First-principles data

1. BaZn2InSn (P4/nmm), (100) surface, 4.6 Å film: PET-OMAD-S (machine-learned potential) E_surf 0.69 J/m2
2. MgMnVP2O8F2 (P-1): PBEsol maximum atom-resolved spin moment 3.830 Bohr magnetons
3. PdZnIn4 (101) surface (P4/mmm), 11.1 Å slab: r²SCAN+SOC E_vac − EF 4.17 eV
4. Bi2S3 (P-1), V_S^{×} (6-fold site), Bi-rich limit, 30-atom supercell: HSE06 (remark: doubtful: it includes the strain energy of another functional's geometry) energy of formation 1.47 eV